DFT results

When the gas-phase reaction HfI(OMe)3 → Hf(OMe)3 + I is calculated with PBE0-D3(BJ) (remark: not checked against measurements), the ΔS(298 K, 1 bar) for the reaction is 151 J/(mol K). When the band of the N-N stretch of NH2 bonded to Mo and N (mixed with the skeletal bend at Mo bonded to 10 Mo and N; one mode per cell) at the reacting site after the step N2H4 → NHNH2* + H* (N2H4 dissociates at a bond to H) on bare (110)-oriented Mo (supercell cross-section 1.1 nm²) is calculated with rev-vdW-DF2 (remark: the product may have lower forms), the average bond length for the stretching mode is 1.458 Å. We ran ωB97M-V/SMD//B3LYP-D4 on the aqueous cleavage of the Si-O bond of Si(OH)2F-OSi(OH)3 (a cluster model of SiO2) by acid hydrolysis with H3O⁺ (4 further explicit waters, etchant at 1 mol/L, associative path) (remark: this method missed its lab check; probably too high, as the hydronium must stay beside the bond) and found that its electronic energy of the reactant complex relative to the isolated reactants is -60.5 kJ mol⁻¹, its electronic energy ΔE of the first TS (formation of the silicon-oxygen bond) with the isolated reactants as zero is -30.3 kJ mol⁻¹, its relative electronic energy of TS2 (H transfer, separated reactants as zero) is -22.9 kJ mol⁻¹, its ΔE_elec of INT2 (adduct) vs. separated reactants is -28.9 kJ mol⁻¹, its third-step (H transfer) transition-state electronic energy relative to the reactants at infinite separation is -11.5 kJ mol⁻¹ and its electronic energy of adduct INT3 minus the sum of the electronic energies of the isolated reactants is -21.1 kJ mol⁻¹. We ran GGA-PBEsol on the band of the rock of CH3 bonded to N (mixed with the antisymmetric deformation of CH3 bonded to N; Si-N stretch of N bonded to two C and Si; the highest in wavenumber of 4 such; one mode per cell) at the reacting site after the step O-H* + SiMe2(NMe2)2 → O-SiMe(NMe2)2* + CH4 on OH-terminated α-cristobalite SiO₂(101) with 4.9 single Si-OH groups per nm² (supercell cross-section 1.6 nm²) (remark: not checked against measurements; the product may have lower forms; rough, from few k-points) and found that its IR band intensity per simulation cell (sum over both field directions parallel to the surface) is 81 km/mol. When S on C's site at the 30° Shockley partial in C (Fd-3m) (Burgers vector 1/6⟨112⟩, line along ⟨110⟩, glide plane (111), core structure: glide set, with its core atoms paired along the line, one defect per 10.1 Å of line) is calculated with r²SCAN (remark: this method missed its lab check in Si), the E_b to the dislocation (E_b > 0 attractive), E_F at midgap, q_core = 0, q_bulk = +1 is 3.83 eV, the E_b to the dislocation (q = +2, E_b > 0 attractive) is 1.25 eV, the E_b to the dislocation (q = +1, E_b > 0 attractive) is 2.95 eV, the E_b to the dislocation (q = 0, E_b > 0 attractive) is 4.82 eV and the E_b to the dislocation (q = -1, E_b > 0 attractive) is 5.29 eV. When N₂H₄* → 2 NH₂* on acac-precovered Ir(111) (1.9 acac/nm²) (1.61 nm² cell, acac: acetylacetonate) is calculated with harmonic transition-state theory on RPBE//rev-vdW-DF2, the base-10 logarithm of the forward reaction rate constant in s⁻¹ at 200 °C is 9.5, the base-10 logarithm of the forward reaction rate constant in s⁻¹ at 300 °C is 9.9, the base-10 logarithm of the forward reaction rate constant in s⁻¹ at 400 °C is 10.3 and the 300 °C reverse rate constant per site at unit coverages, log10(k/s⁻¹) is 2.3. We ran HSE on a Ge dangling bond (backed by two Ge and one Si) near the interface of SiO2 on relaxed Si0.25Ge0.75(001) (0.5 Å into the Si0.25Ge0.75 from interface 2, total charge 0, reaction: Ge• + NH3 → Ge-NH2 + H) (remark: one path at one site in one model; the bonds that change differ from those named; the released atom ends up bonded, not free; an end point may not be fully relaxed; not checked against measurements) and found that its relative energy of the transition state (zero: separated neutral dangling bond and NH₃ gas molecule) is 1.14 eV and its relative energy of the final state (zero: separated neutral dangling bond and NH₃ gas molecule) is 0.68 eV. We ran HSE06 on r2SCAN geometries on an O atom (bonded to 3 Ga; 3.13 Å from the defect) at an O vacancy (charge 0; the missing O was bonded to 1 In, 1 Ga and 1 Zn; nearest metals In at 1.3 Å, Ga at 1.7 Å, Zn at 3.2 Å, In at 3.4 Å and Zn at 3.5 Å) in amorphous 1:2:1 indium-gallium-zinc oxide (remark: such values missed their lab check; a learned potential made the glass; includes a lasting rearrangement of the glass) and found that its oxygen-17 quadrupolar coupling C_Q is 5.65 MHz.